Computed values

## CaGeO3 wollastonite (P-1), Cu substituting for Ge (site 2 of 3), 1 in 6
PBEsol results
total spin magnetic moment of the cell: 3 μ_B
largest atomic spin magnetic moment: 1.000 μ_B

## rhombohedral Sc$_4$Pd$_2$AgGa (R$\bar{3}$m, No. 166), neutral Ag-on-Sc antisite (Ag$_\text{Sc}$) (14-fold site), 32-site supercell
SG4 results
density of electronic states g(E) within roughly 0.4 eV on either side of the Fermi level: 0.698 states/eV per atom

## orthorhombic CaCuPtO$_4$ (Imma, No. 74), Cl on the O site (Cl$_\text{O}$) (4-fold site), 1 out of 16
r2SCAN results
theoretical largest gap near E$_F$: 0.321 eV
theoretical E$_{gap}$ (HOMO-LUMO): 0.000 eV

## Ba2ZrTiO6 (Fm-3m), neutral Ti interstitial, 30-atom cell, from the pure elements
r²SCAN+D3(BJ)-ATM results
remark: doubtful: it includes the strain energy of another functional's geometry
defect formation enthalpy ΔH$_f$: 4.86 eV

## tetragonal CaPt$_2$ZnSi (P4/nmm, No. 129), neutral Pt vacancy (V$_\text{Pt}$) (5-fold site), 30-site supercell
r²SCAN+SOC results
density of electronic states g(E) within roughly 0.4 eV on either side of the Fermi level: 0.459 states/eV per atom

## L12 TiPt$_3$(311) surface (Pm$\bar{3}$m, No. 221), 4.7 Å thick film
r²SCAN+SOC results
remark: doubtful: it includes the strain energy of another functional's geometry
surface energy per unit area: 2.22 J/m2

## triclinic P$_2$WO$_8$ (P$\bar{1}$, No. 2)
HSE06 results
theoretical largest gap near E$_F$: 3.619 eV
theoretical E$_{gap}$ (HOMO-LUMO): 3.619 eV

## HfPd2Au (P4/mmm), (110) surface, 7.3 Å film
BLYP results
work function: 4.25 eV

## HgZn6S5Se2 (Cm), N substituting for S (site 1 of 5), 1 in 15
MACE-MPA-0 (machine-learned potential) results
ΔE$_{sub}$: 2.83 eV

## Sr6AgIn (C2/m), neutral H interstitial, 32-atom cell, from the pure elements
r²SCAN+D3(BJ) results
defect formation enthalpy ΔH$_f$: -0.82 eV

## tetragonal ScZr$_8$(001) surface (I4/mmm, No. 139), 6.6 Å thick film
HSE06 results
theoretical E$_{gap}$: 0.00 eV

## rhombohedral Ca$_2$Mg$_2$Cu (R$\bar{3}$m, No. 166)
r²SCAN-L results
density of electronic states g(E) within roughly 0.2 eV on either side of the Fermi level: 0.529 states/eV per atom

## trigonal Hf$_2$ZrS$_4$Se$_2$ (P$\bar{3}$m1, No. 164), neutral Zr interstitial (Zr$_\text{i}$), 36-site supercell
OFR2 results
remark: doubtful
total spin magnetic moment of the cell: 0.440 μ_B
largest atomic spin magnetic moment: 0.041 μ_B

## orthorhombic K$_2$PtI$_2$Br$_2$ (Cmmm, No. 65)
PBEsol results
ΔH$_f$: -1.14 eV/atom

## monoclinic Zr$_8$C$_3$N$_5$ (Cm, No. 8), neutral C vacancy (V$_\text{C}$) (site 3 of 3), relative to the pure elements, supercell of 48 atoms
r²SCAN+rVV10 results
defect formation enthalpy ΔH$_f$: 1.78 eV

## tetragonal Mn$_4$Fe$_2$PtNi$_3$(110) surface (P4mm, No. 99), 4.0 Å thick film
WC results
work function: 4.01 eV

## monoclinic Ta$_2$NbVS$_{10}$ (Pm, No. 6)
r²SCAN+D3(BJ) results
hole effective mass (harmonic mean over directions): 1.547 m₀
alloy formation enthalpy from the Pm parent compounds Nb$_3$VS$_{10}$ and Ta$_3$VS$_{10}$: -0.922 meV atom⁻¹

## enargite-type Cu$_3$SbS$_4$, Co on the Cu site (Co$_\text{Cu}$) (site 1 of 2), 1 out of 12
HSE06 results
density of electronic states g(E) within roughly 0.4 eV on either side of the Fermi level: 0.087 states/eV per atom

## Nb5Cr (Cmmm), (010) surface, 6.7 Å film
mBEEF results
work function: 4.53 eV

## tetragonal ordered W$_{0.625}$Mo$_{0.375}$ (P4/mmm, No. 123), neutral W vacancy (V$_\text{W}$) (site 2 of 3), 32-site supercell
PBEsol results
density of electronic states g(E) within roughly 0.4 eV on either side of the Fermi level: 0.594 states/eV per atom

## trigonal Hf$_3$SnSSe$_7$ (P3m1, No. 156), neutral Se vacancy (V$_\text{Se}$) (site 3 of 7), 36-site supercell
rVV10 results
remark: doubtful: the moment doesn't fit the electron count, so bands are partly filled on this k-mesh
total spin magnetic moment of the cell: 1.744 μ_B
largest atomic spin magnetic moment: 0.250 μ_B

## CeFe2P2 (I4/mmm, tetragonal), (100) facet, 7.6 Å thin film
r2SCAN results
surface energy per unit area: 1.88 J/m2

## Ta2NbV3N6 (P-6), neutral N vacancy, 36-atom cell, from the pure elements
r2SCAN results
defect formation enthalpy ΔH$_f$: 3.60 eV

## tetragonal Ti$_5$Fe$_4$Ga (P4/mmm, No. 123)
MS-B86bl results
density of electronic states g(E) within roughly 0.4 eV on either side of the Fermi level: 0.557 states/eV per atom